{"formula": "K3Np2VSe6 (potassium neptunium vanadium selenide)", "sg": "#12", "xc": "r2SCAN+rVV10", "electric field gradient V_zz at V [×10²¹ V/m²]": -1.14, "EFG asymmetry parameter η at the V site": 0.10, "V quadrupolar coupling constant C_Q (absolute value) [MHz]": 1.44, "highest pure quadrupole resonance frequency of vanadium [MHz]": 0.307}